First-principles data

tetragonal CaSi2Al2 (P4/nmm); DFT-HSE06; E_f: -0.16 eV atom⁻¹
In4N3As (P3m1); DFT (LDA); average volume per atom: 17.4 Å³/atom
trigonal CoNiCuAl3 (P3m1), +0.8% biaxial strain parallel to (11-20); DFT-PBEsol; density of states within about 0.2 eV of the Fermi energy: 0.419 states/eV per atom; Drude ħω_p (rms average over x, y and z): 4.956 eV; direction-averaged ρλ: 11.58 10⁻¹⁶ Ω m²; strain energy: 1.530 meV atom⁻¹; mean in-plane stress (negative in compression): 2.512 GPa
Al5P2AsBi2 (C2); r²SCAN+SOC; orientationally averaged effective hole mass (harmonic average): 0.237 m0